Simulation summary

single-silanol-terminated (101) surface of α-cristobalite SiO2 with a hydroxyl density of 4.9 nm⁻², etch step (*NH)SiF(CH3)2 + H2O(g) → *NH2 + SiF(CH3)2(OH)(g) (H2O breaking the last Si-N back bond), A_cell = 1.63 nm² by transition-state theory on HSE06-D3(BJ)//r2SCAN+rVV10 (remark: r2SCAN+rVV10 missed its lab check on barriers) → log10 of the reaction rate per free site in s⁻¹ from the gas phase at 1 Torr and 25 °C -9.1, log10 of the reaction rate per free site in s⁻¹ from the gas phase at 1 Torr and 250 °C -4.2, log10 of the reaction rate per free site in s⁻¹ from the gas phase at 1 Torr and 600 °C -1.5, log10 of the rate constant in s⁻¹ for reaction from the adsorbed state at 25 °C -6.2, log10 of the rate constant in s⁻¹ for reaction from the adsorbed state at 250 °C 1.9, log10 of the rate constant in s⁻¹ for reaction from the adsorbed state at 600 °C 6.3